Compound	Space group	Case	Functional	Remark	Result
corundum-type Mg4Ta2O9	P-3c1	-	G0W0@r2SCAN	-	calculated E$_g$ (G0W0) 6.96 eV
RbNa$_2$	P6/mmm	-	r2SCAN	-	B$_0$ 4 GPa
Mg$_5$Si$_3$	P6$_3$/m	-	PBEsol	-	calculated energy band gap 0.00 eV
RuAs	Pm-3m	-	r2SCAN	the magnetic order is undecided	total magnetic moment per atom 0.17 μ_B/atom
(021)-oriented MgIn$_4$Al$_2$SiP$_8$ surface	P2	a different cut	r2SCAN+rVV10	may be polar	surface energy per unit area 0.99 J/m2
orthorhombic Cr$_2$Mo$_3$O$_{12}$	-	-	r2SCAN+U	-	ΔE$_f$ -2.06 eV/atom
CrMnB8	P21212	dilute Cu solute	r2SCAN	-	Cu solution energy E$_{sol}$ 2.54 eV; ΔH$_{sol}$(Cu) at saturation 2.54 eV; volume change per Cu solute atom 7.4 Å3; heat of solution at saturation minus that from the element 0.00 eV
hexagonal La$_2$O$_2$S	P-3m1	-	HSE06	-	calculated energy band gap 4.11 eV